Calculated properties

- monoclinic MoO2, (010)-oriented surface, top layer O, then O and 2 Mo: r²SCAN shift of the outer O atoms toward the vacuum, relative to the slab midplane 0.15 Å
- La11Mn3C18 [#148], (01-12)-oriented surface, top layer LaC (out of La2C3), then LaC, C, LaC2 (out of La2C3) and C: r²SCAN shift of the outer La atoms toward the vacuum, relative to the slab midplane -0.30 Å, shift of the outer C atoms toward the vacuum, relative to the slab midplane -0.17 Å
- Hf6CN2 [P-31m], (10-10) surface, ending in Hf2N over Hf2C: r²SCAN shift of the outer N atoms toward the vacuum, relative to the slab midplane -0.22 Å, shift of the outer Hf atoms toward the vacuum, relative to the slab midplane -0.05 Å
- C2H3KS3 [P21/c], (001) surface, ending in S over H: r2SCAN+rVV10 shift of the outer S atoms toward the vacuum, relative to the slab midplane -0.26 Å
- ScAu2In [Fm-3m], (111) surface, ending in half a plane of In over Au: r²SCAN shift of the outer In atoms toward the vacuum, relative to the slab midplane -0.22 Å
- C8H16Mn3N6O16 [#2], (110)-oriented surface, top layer half a plane of H, then half a plane of H and OH: r2SCAN+U+rVV10 shift of the outer H atoms toward the vacuum, relative to the slab midplane -0.80 Å
- Tm4Ni2InGe4 [#12], (010)-oriented surface, top layer Tm4Ni2InGe4, then Tm4Ni2InGe4: r²SCAN shift of the outer Tm atoms toward the vacuum, relative to the slab midplane -0.04 Å, shift of the outer Ni atoms toward the vacuum, relative to the slab midplane -0.20 Å, shift of the outer In atoms toward the vacuum, relative to the slab midplane 0.01 Å
- MnCo3Al2 [#164], (10-10)-oriented surface, top layer MnCo2Al, then Co2Al2: r²SCAN shift of the outer Mn atoms toward the vacuum, relative to the slab midplane 0.01 Å, shift of the outer Co atoms toward the vacuum, relative to the slab midplane -0.07 Å, shift of the outer Al atoms toward the vacuum, relative to the slab midplane -0.07 Å
- Os4Al13 [#12], (71-2)-oriented surface, top layer Os4Al13, then Os4Al13: r²SCAN shift of the outer Os atoms toward the vacuum, relative to the slab midplane -0.17 Å
- MnRhBi3 [#65], (010)-oriented surface, top layer Bi, then 2 Bi: r2SCAN+rVV10 shift of the outer Bi atoms toward the vacuum, relative to the slab midplane -0.05 Å
- LuFe2Si2 [#139], (103)-oriented surface, top layer Fe, then Si: r²SCAN shift of the outer Fe atoms toward the vacuum, relative to the slab midplane -0.36 Å
- Y2NiMnO6 [P21/c], (10-1) surface, ending in O over O and O: r2SCAN+U shift of the outer O atoms toward the vacuum, relative to the slab midplane -0.14 Å
- In2SbP [I-42d], (110) surface, ending in In over SbP: r2SCAN+rVV10 shift of the outer In atoms toward the vacuum, relative to the slab midplane -0.56 Å
- SrCu2As2 [#139], (103)-oriented surface, top layer Cu, then As: r²SCAN shift of the outer Cu atoms toward the vacuum, relative to the slab midplane -0.46 Å
- Ag2Mg2SeO6 [C2/m], (010) surface, ending in AgMg over 2 O: r²SCAN shift of the outer Ag atoms toward the vacuum, relative to the slab midplane -0.09 Å, shift of the outer Mg atoms toward the vacuum, relative to the slab midplane -0.17 Å
- MnWO3 [R-3], (0001) surface, ending in Mn over 3 O: r2SCAN+U shift of the outer Mn atoms toward the vacuum, relative to the slab midplane -0.41 Å
- Sr3GaP3 [#64], (001)-oriented surface, top layer Sr, then 2 Sr: r2SCAN+rVV10 shift of the outer Sr atoms toward the vacuum, relative to the slab midplane 0.01 Å
- AuO [#15], (100)-oriented surface, top layer half a plane of Au, then O: r²SCAN shift of the outer Au atoms toward the vacuum, relative to the slab midplane -0.61 Å
- Na3CoO3 [#2], (001)-oriented surface, top layer Na, then O: r2SCAN+U shift of the outer Na atoms toward the vacuum, relative to the slab midplane -0.04 Å
- ScZr3N [Pm-3m], (111) surface, ending in half a plane of N over ScZr3: r²SCAN shift of the outer N atoms toward the vacuum, relative to the slab midplane -1.11 Å
- Pd2As [Cmc21], (010) surface, ending in As over Pd and Pd: r²SCAN shift of the outer As atoms toward the vacuum, relative to the slab midplane -0.23 Å
- TaPd [P4/nmm], (001) surface, ending in Pd over Ta: r²SCAN shift of the outer Pd atoms toward the vacuum, relative to the slab midplane 0.00 Å
- SrAu3Al2 [#62], (100)-oriented surface, top layer Au, then Sr: r²SCAN shift of the outer Au atoms toward the vacuum, relative to the slab midplane -0.19 Å
- Pr2USe5 [Pnma], (100) surface, ending in half a plane of Se over U: r2SCAN+rVV10 shift of the outer Se atoms toward the vacuum, relative to the slab midplane -0.11 Å
- Li2Ca [#227], (100)-oriented surface, top layer half a plane of Li, then Ca: r²SCAN shift of the outer Li atoms toward the vacuum, relative to the slab midplane -0.21 Å
- MgZrZn3 [#63], (001)-oriented surface, top layer MgZrZn3, then MgZrZn3: r²SCAN shift of the outer Mg atoms toward the vacuum, relative to the slab midplane 0.04 Å, shift of the outer Zr atoms toward the vacuum, relative to the slab midplane -0.14 Å
- Sr11Mg2Si10 [#12], (010)-oriented surface, top layer Sr11Mg2Si10, then Sr11Mg2Si10: r²SCAN shift of the outer Mg atoms toward the vacuum, relative to the slab midplane -0.09 Å
- Cu2InAlS4 [#121], (001)-oriented surface, top layer half a plane of Cu, then 2 S: r²SCAN shift of the outer Cu atoms toward the vacuum, relative to the slab midplane -1.04 Å
- ScPtZn2 [#59], (010)-oriented surface, top layer half a plane of ScPt, then Zn: r²SCAN shift of the outer Sc atoms toward the vacuum, relative to the slab midplane -0.32 Å, shift of the outer Pt atoms toward the vacuum, relative to the slab midplane -0.27 Å
- Ba3YRu2O9 [P63/mmc], (10-10) surface, ending in half a plane of Ba2Y2 over O: r²SCAN shift of the outer Ba atoms toward the vacuum, relative to the slab midplane -0.33 Å, shift of the outer Y atoms toward the vacuum, relative to the slab midplane -0.13 Å
- NiP2O6 [C2/c], (001) surface, ending in half a plane of O over half a plane of Ni, P, O, half a plane of O and O: r2SCAN+U shift of the outer O atoms toward the vacuum, relative to the slab midplane -0.02 Å
- Pd4S [P-421c], (001) surface, ending in half a plane of S over 2 Pd: r²SCAN shift of the outer S atoms toward the vacuum, relative to the slab midplane -0.15 Å